Calculated properties

crystal, symmetry, case, functional, remark, relative energy vs. the Pm ordering with 50% heteroatomic pairs [meV atom⁻¹]
HfTaN, "Pm, no. 6", ordered Pm structure with 42% unlike-atom pairs, optB88-vdW, doubtful: it includes the strain energy of another functional's geometry, 2.846
Mo4S5Se3, Pm, Pm order with 35% unlike pairs, rVV10, doubtful: it includes the strain energy of another functional's geometry, 6.259